When a Ga atom occupying a Si lattice site in Mn5Si3-type Zr5Si3 in P63/mcm (1 in 12) is calculated with DFT (LDA), the mean density of states in a window of roughly ±0.4 eV centred on EF is 0.539 states/eV per atom.

When FeCoNi in Pnma is calculated with DFT-r2SCAN, the mean density of states in a window of roughly ±0.4 eV centred on EF is 0.920 states/eV per atom, the near-EF spin polarization is -71.30 % and the maximum spin magnetic moment on a single atom is 2.956 μB.

When rhombohedral TbTlSe2 in R-3m is calculated with DFT-HSE06, the maximum spin magnetic moment on a single atom is 6.006 μB.

We ran r2SCAN+rVV10 on the tetragonal CoGa2(100) surface in I4/mmm (5.9 Å film) and found that its mean density of states in a window of roughly ±0.2 eV centred on EF is 0.582 states/eV per atom.

We ran r2SCAN+D3(BJ) on monoclinic PtPdSe3S in Cm and found that its average distance from S to its 3 nearest neighbors is 2.408 angstrom and its average distance from Se to its 3 nearest neighbors is 2.498 angstrom.

We ran MACE-MPA-0 (machine-learned potential) on monoclinic Al4Ga3B3P8As2 in Cm and found that its Hill shear modulus is 40.11 GPa, its VRH Young's modulus is 104.2 GPa, its largest normal-mode wavenumber at the simulation cell's Brillouin-zone center is 495.9 1/cm, its ΔH_mix relative to Al2Ga3P4As (R3m) and Al2B3P4As (R3m) is 60.80 meV per atom, its VRH Poisson's ratio is 0.298 and its empirical Vickers hardness estimate is 6.056 GPa.

We ran WC on the tetragonal LaRhGeO(100) surface in P4/nmm (6.2 Å film) (remark: doubtful: it includes the strain energy of another functional's geometry) and found that its E_surf is 1.48 J/m².

When a Zn atom occupying a Mg lattice site (site 1 of 2) in rhombohedral SrMg2Rh in R3m (1 in 16) is calculated with DFT-PBEsol, the substitutional energy is -0.32 eV.

When the monoclinic Mg2Sc2MnS6(110) surface in C2/m (5.2 Å film) is calculated with PET-OMat-S (machine-learned potential), the E_surf is 0.73 J/m².

When a Mn atom occupying a Ni lattice site in cubic WNiAl2 in Fm-3m (25% Mn) is calculated with DFT-PBEsol, the a-axis length is 6.025 angstrom, the average nearest-neighbor distance at the 8-coordinate dopant site is 2.643 angstrom and the relative change in volume per atom is 0.981 %.

When neutral interstitial Zn in tetragonal SrZnSbF in P4/nmm (32-atom cell, from the pure elements) is calculated with DFT-PBEsol, the energy of formation is 2.14 eV.

We ran rev-vdW-DF2 on a neutral interstitial Cu atom in trigonal ZrTa2Pt2Se10 in P3m1 (45-atom cell, from the pure elements) (remark: doubtful: it includes the strain energy of another functional's geometry) and found that its energy of formation is 0.70 eV.

We ran DFT-r2SCAN on the orthorhombic Sr2Sn2Bi(110) surface in Cmmm (4.4 Å film) and found that its mean density of states in a window of roughly ±0.2 eV centred on EF is 1.147 states/eV per atom.

When the tetragonal CaSc4Ni5(110) surface in P4/mmm (9.0 Å film) is calculated with vdW-DF3-opt2 (remark: doubtful: it includes the strain energy of another functional's geometry), the E_surf is 1.37 J/m².

We ran DFT-PBEsol on the double perovskite Ca2FeReO6(010) surface (8.3 Å film) (remark: doubtful) and found that its mean density of states in a window of roughly ±0.2 eV centred on EF is 0.248 states/eV per atom and its near-EF spin polarization is -94.37 %.

When the cubic MgRhCuSn(110) surface in F-43m (8.9 Å film) is calculated with r2SCAN+SOC (remark: doubtful: it includes the strain energy of another functional's geometry), the E_surf is 0.96 J/m².

We ran PET-OMAD-S (machine-learned potential) on a Sb atom occupying a Ge lattice site (site 3 of 3) in triclinic Sn3Ge3Se2Te4 in P1 (1 in 6) (remark: doubtful: it includes the strain energy of another functional's geometry) and found that its substitutional energy is 0.30 eV.

We ran vdW-DF-C09 on orthorhombic MnAu14Ge in Amm2 and found that its mean density of states in a window of roughly ±0.4 eV centred on EF is 0.373 states/eV per atom, its near-EF spin polarization is -11.00 % and its maximum spin magnetic moment on a single atom is 4.112 μB.

We ran SCAN+rVV10 on a free-standing 2D crystal of trigonal Sc2Se3 (scandium(III) selenide) in P-3m1 (1 layer) and found that its conduction band minimum below the vacuum level is 4.85 eV.

We ran optB88-vdW on tetragonal KRb3Li4Te4 in I4mm (remark: doubtful: it includes the strain energy of another functional's geometry) and found that its ΔH_mix relative to RbLiTe (P4/nmm) and KLiTe (P4/nmm) is 2.704 meV per atom.

We ran r2SCAN+SOC on an Ag atom occupying a Hf lattice site in rock salt hafnium nitride in Fm-3m (1 in 27) (remark: doubtful) and found that its mean density of states in a window of roughly ±0.4 eV centred on EF is 0.255 states/eV per atom.

We ran r2SCAN+SOC on monoclinic LaY2Ni4Zn2 in C2/m and found that its mean density of states in a window of roughly ±0.4 eV centred on EF is 0.658 states/eV per atom.

We ran DFT-r2SCAN on a Sb atom occupying a P lattice site (site 2 of 3) in monoclinic Ga7NP3As3 in Cm (1 in 9) and found that its theoretical E_gap (HOMO-LUMO) is 0.000 eV.

We ran PET-MAD-S 1.6 (machine-learned potential) on the hexagonal La3AuGa3Ge2(10-10) surface in P-62m (12.6 Å film) and found that its E_surf is 0.82 J/m².

When a Pt atom occupying a Ca lattice site (11-fold site) in orthorhombic Ca3SiO in Imma (1 in 18) is calculated with DFT (LDA) (remark: doubtful: it includes the strain energy of another functional's geometry), the substitutional energy is 1.61 eV.

We ran DFT (LDA) on neutral Zn on the Co site in orthorhombic ZrCoZn4 in Pmma (24-atom cell) and found that its mean density of states in a window of roughly ±0.4 eV centred on EF is 0.487 states/eV per atom.

We ran rSCAN on a free-standing 2D crystal of monoclinic BiSbSTe2 in Cm (1 layer) (remark: doubtful) and found that its conduction band minimum below the vacuum level is 4.10 eV.

We ran PET-OMat-S (machine-learned potential) on Mg2PdBi in P4/mmm (remark: doubtful: it relaxed to a cell whose proportions differ from the given one's by over 8%) and found that its atomic volume is 22.0 Å³/atom.

When the monoclinic La6Ru2Zn(010) surface in C2/m (7.8 Å film) is calculated with DFT-HSE06, the mean density of states in a window of roughly ±0.2 eV centred on EF is 0.768 states/eV per atom.

We ran DFT-r2SCAN on monoclinic Pb4Cd2Te5Se in C2/m and found that its ρ is 7.697 g cm⁻³, its nearest-neighbor distance averaged over all atoms is 3.035 angstrom, its a-axis length is 7.836 angstrom, its unit-cell parameter b is 13.33 angstrom, its unit cell dimension c is 7.832 angstrom and its conventional unit cell angle β is 111.0 degrees.

When the hexagonal La2PtSe(11-20) surface in P63/mmc (10.3 Å film) is calculated with DFT-PBEsol, the mean density of states in a window of roughly ±0.2 eV centred on EF is 0.753 states/eV per atom.

When Zn substituting for Ga in L12 Fe3Ga in Pm-3m (1 in 8) is calculated with r2SCAN+rVV10, the mean density of states in a window of roughly ±0.4 eV centred on EF is 0.471 states/eV per atom, the near-EF spin polarization is -51.83 %, the cell spin magnetic moment is 58.49 μB and the maximum spin magnetic moment on a single atom is 2.607 μB.